Computed values

[r²SCAN] RhIrCu [P4/nmm]: absorption of a small sphere in water (400 to 700 nm) = 8.9 μm²/μm³, absorption of a small sphere in water (700 to 1350 nm) = 2.0 μm²/μm³